Simulation summary

| crystal | system | functional | remark | result |
|---|---|---|---|---|
| clean W(110) surface | reaction Al(iBu)3 → Al(iBu)2* + iBu* (Al(iBu)3 = triisobutylaluminium) at a full inhibitor layer of butanethiol (bound by BuSH → C4H9S* + ½ H2; 6.1 per nm²), 1.48 nm² cell, gas at 10 Pa | transition-state theory on optB88-vdW//r²SCAN+rVV10 | not checked against measurements; from a constrained structure, not a true saddle; with estimated vibrations | log10 k_fwd (k_fwd in s⁻¹, adsorbed reactant) at 250 °C -100.1 |
| hydroxylated m-HfO2(-111) (2.3 terminal OH/nm², 2.3 bridging OH/nm²) | reaction Ru(tmm)(CO)3 → Ru(tmm)(CO)2* + CO (Ru(tmm)(CO)3 = tricarbonyl(trimethylenemethane)ruthenium) at a full inhibitor layer of (dimethylamino)trimethylsilane (bound by SiMe3(NMe2) + H* → SiC3H9* + C2H7N; 3.1 per nm²), less one molecule per cell,, 1.31 nm² cell, gas at 10 Pa | transition-state theory on optB88-vdW//r²SCAN+rVV10 | not checked against measurements; the reference layer relaxed to a lower form; with estimated vibrations | common logarithm of the net per-site reaction rate in s⁻¹ at 150 °C, competition from other reactions ignored -21.9; common logarithm of the net per-site reaction rate in s⁻¹ at 250 °C, competition from other reactions ignored -17.9; common logarithm of the net per-site reaction rate in s⁻¹ at 350 °C, competition from other reactions ignored -15.1 |
| TiN(111) with 1 ML of O in the next N positions and H on 1/3 of the O, holding the O-MoOCl3* left by O-H* + MoOCl4 → O-MoOCl3* + HCl | H2 adsorbed, 0.93 nm² cell | optB88-vdW//r²SCAN+rVV10 | not checked against measurements; the precursor's own reaction is doubtful | energy change on adsorption of the intact molecule (negative if bound) -0.12 eV |
| bare Cu(111) | reaction Ru(tmm)(CO)3 → Ru(CO)3* + tmm* (Ru(tmm)(CO)3 = tricarbonyl(trimethylenemethane)ruthenium), 0.88 nm² cell | rev-vdW-DF2//r²SCAN+rVV10 | r2SCAN+rVV10 missed its lab check on barriers; a lower, reacted state exists; crowded by its periodic images; the saddle covers only part of the step; the saddle may be that of another motion | Ea from the adsorbed state 0.19 eV |
| clean Ru(0001) surface | reaction [C2H3O2]* + Ru(acac)3 → acac* + [C2H3O2]Ru(acac)2* (Ru(acac)3 = tris(acetylacetonato)ruthenium) at a full inhibitor layer of acetic acid (bound by AcOH → C2H3O2* + ½ H2; 7.6 per nm²), less one molecule per cell,, 1.57 nm² cell | rev-vdW-DF2//r²SCAN+rVV10 | not checked against measurements; from a constrained structure, not a true saddle; its electronic state is in doubt | transition-state level, with the zero of energy at the separated reactants 5.29 eV; Ea from the adsorbed state 6.22 eV |
| clean Mo(110) surface | reaction [C6H13S]* + MoCl5 → Cl* + [C6H13S]MoCl4* at a full inhibitor layer of hexanethiol (bound by HexSH → C6H13S* + ½ H2; 5.9 per nm²), 1.54 nm² cell, gas at 10 Pa | transition-state theory on optB88-vdW//r²SCAN+rVV10 | not checked against measurements; each molecule is taken to wait as the bound ion; from a constrained structure, not a true saddle; the adsorbed precursor is ionized, so this holds only at about one per cell; the product can fall back, so it assumes a further step that takes 1 s; the top may be a constrained point on the way into the layer; with estimated vibrations | common logarithm of the net per-site reaction rate in s⁻¹ at 250 °C, competition from other reactions ignored -15.7; common logarithm of the net per-site reaction rate in s⁻¹ at 400 °C, competition from other reactions ignored -12.4; common logarithm of the net per-site reaction rate in s⁻¹ at 550 °C, competition from other reactions ignored -10.9 |
| clean Rh(111) surface | reaction Hf(NMe2)4 → Hf(NMe2)3* + NMe2* (Hf(NMe2)4 = tetrakis(dimethylamido)hafnium) at a full inhibitor layer of (dimethylamino)trimethylsilane (bound by SiMe3(NMe2) → SiC5H14N* + ½ H2; 2.0 per nm²), 0.99 nm² cell, gas at 10 Pa | transition-state theory on rev-vdW-DF2//r²SCAN+rVV10 | not checked against measurements; a surface atom is drawn up, over an unknown barrier; from a constrained structure, not a true saddle; its electronic state is in doubt; r2SCAN+rVV10's magnetism here may be an artefact; the final products' energy is unknown; with estimated vibrations | common logarithm of the net per-site reaction rate in s⁻¹ at 150 °C, competition from other reactions ignored -44.0; common logarithm of the net per-site reaction rate in s⁻¹ at 250 °C, competition from other reactions ignored -36.9; common logarithm of the net per-site reaction rate in s⁻¹ at 350 °C, competition from other reactions ignored -32.1 |
| F-terminated amorphous SiO2 (4.1 F nm⁻²) | bis(cyclopentadienyl)ruthenium adsorbed, 1.45 nm² cell, gas at 10 Pa | transition-state theory on HSE06-D3(BJ)//r²SCAN+rVV10 | not checked against measurements; one patch of a glass that a learned potential made; the slab has a lower form | log10 of the equilibrium fractional coverage by the intact molecule at 250 °C, ignoring reactions -6.1 |
| clean Pt(111) surface | reaction [C2H3O2]* + Ru(tmm)(CO)3 → [C2H3O2]Ru(tmm)(CO)2* + CO (Ru(tmm)(CO)3 = tricarbonyl(trimethylenemethane)ruthenium) at a full inhibitor layer of acetic acid (bound by AcOH → C2H3O2* + ½ H2; 7.2 per nm²), less one molecule per cell,, 1.67 nm² cell | r²SCAN+rVV10 | not checked against measurements; an unconfirmed saddle | transition-state level, with the zero of energy at the separated reactants 1.63 eV |
| model of the native oxide film on cobalt, wurtzite CoO(0001) with bridging OH at a surface density of 5.7 nm⁻² | HfCl4 adsorbed on a full inhibitor layer of butanethiol (bound by BuSH + OH* → C4H9S* + H2O; 5.7 per nm²), less one molecule per cell,, 1.40 nm² cell, gas at 10 Pa | transition-state theory on HSE06-D3(BJ)//r²SCAN+rVV10 | not checked against measurements; with estimated vibrations | log10 of the equilibrium fractional coverage by the intact molecule at 250 °C, ignoring reactions -3.1 |
| disordered RuO2 layer on Ru(0001), with 3.8 OH per nm² (a model of ruthenium's native oxide) | reaction O-H* + Ru(EtCp)2 → O-Ru(EtCp)* + EtCpH (Ru(EtCp)2 = bis(ethylcyclopentadienyl)ruthenium) at a full inhibitor layer of acetylacetone (enol) (bound by Hacac + OH* → C5H7O2* + H2O; 2.5 per nm²), 1.57 nm² cell, gas at 10 Pa | transition-state theory on rev-vdW-DF2//r²SCAN+rVV10 | not checked against measurements; its electronic state is in doubt; one patch of a glass that a learned potential made; with estimated vibrations | Arrhenius activation energy for reaction from the adsorbed state (250 °C) 3.50 eV; log10 k_fwd (k_fwd in s⁻¹, adsorbed reactant) at 250 °C -21.1; log10 of the rate constant of the reverse reaction in s⁻¹ at 250 °C 8.5; decadic logarithm of the reaction probability per incident molecule at 250 °C -29.4 |
| uncovered cubic TaN(100) in a distorted form | tetrakis(dimethylamido)hafnium adsorbed on a full inhibitor layer of ethanol (bound by EtOH → C2H5O* + ½ H2; 7.8 per nm²), less one molecule per cell,, 1.54 nm² cell | transition-state theory on r²SCAN+rVV10 | not checked against measurements; its electronic state is in doubt; the ideal slab's distortion is peculiar to this cell; with estimated vibrations | lg(k_des/s⁻¹), molecular desorption, T = 150 °C 12.5 |
| amorphous MoO3, OH coverage 4.1 nm⁻² (native MoOx model) | reaction [C5H4N]H* + HfCl4 → [C5H4N]HfCl3* + HCl at a full inhibitor layer of pyridine (bound by pyridine → C5H4N* + H*; 2.0 per nm²), less one molecule per cell,, 1.46 nm² cell | r²SCAN+rVV10 | not checked against measurements; one patch of a glass that a learned potential made | reaction energy from the separated reactants to the adsorbed products 0.26 eV |
| a-Al2O3 with a surface OH coverage of 7.2 per nm² | reaction C8H17S* + H2 → OctSH + H* at a full inhibitor layer of 1-octanethiol (bound by OctSH + OH* → C8H17S* + H2O; 4.5 per nm²), 1.11 nm² cell | ωB97M-V//r²SCAN+rVV10 | r2SCAN+rVV10 missed its lab check on layers' densities and losses; one patch of a glass that a learned potential made; the slab has a lower form | Ea from the adsorbed state 1.73 eV; transition-state level, with the zero of energy at the separated reactants 1.63 eV; reaction energy from the separated reactants to the adsorbed products 0.75 eV; ΔE, separated reactants → separated products 1.88 eV; desorption energy E_des of the gas-phase product 1.13 eV |
| amorphous Si3N4 with 4.3 NH2 and 4.3 NH per nm², carrying the product of N-H* + Ru(cymene)(chd) → N-Ru(cymene)(chd·H)* | reaction Ru(cymene)(chd·H)* + H2 → RuH(cymene)(chd·H)* + H* (with that H on an atom that held the fragment), 1.16 nm² cell, gas at 10 Pa | transition-state theory on HSE06-D3(BJ)//r²SCAN+rVV10 | not checked against measurements; a lower path may exist; its edge-sharing tetrahedra may be unusually reactive; one patch of a glass that a learned potential made; the product can fall back, so it assumes a further step that takes 1 s; the reference surface relaxed to a lower form; the slab has a lower form; the surface rearranged as it relaxed; with estimated vibrations | common logarithm of the net per-site reaction rate in s⁻¹ at 150 °C, competition from other reactions ignored -12.6; common logarithm of the net per-site reaction rate in s⁻¹ at 250 °C, competition from other reactions ignored -12.4; common logarithm of the net per-site reaction rate in s⁻¹ at 350 °C, competition from other reactions ignored -12.2; common logarithm of the net per-site reaction rate in s⁻¹ at 450 °C, competition from other reactions ignored -12.1 |
| hydroxylated hexagonal La2O3(0001), with 10.0 OH per nm² | MoF6 adsorbed, 1.20 nm² cell | optB88-vdW//r²SCAN+rVV10 | not checked against measurements; includes a surface proton's move; the slab has a lower form; the surface has many forms, and lower ones may exist | energy change on adsorption of the intact molecule (negative if bound) -3.29 eV |